Simulation summary

## a-InGaZnO4 at a low density of 4.75 g/cm³, Ga atom (bonded to 4 O; 3.36 Å from the defect) at interstitial H (charge -1; as H on metal; nearest metals Zn at 1.6 Å, In at 2.1 Å, Zn at 2.1 Å, Ga at 3.0 Å and In at 3.2 Å)
r2SCAN meta-GGA results
remark: not checked against measurements; a learned potential made the glass; usually not the lowest form at this charge; without the cell's charged background, about 0.2 eV higher per unit of positive charge; with the core hole its sign may differ
initial-state ΔBE(Ga 1s) vs. the Ga mean in the defect-free film: -0.26 eV
ΔE_B(Ga 1s, initial state) with respect to the same site in the defect-free cell: -0.13 eV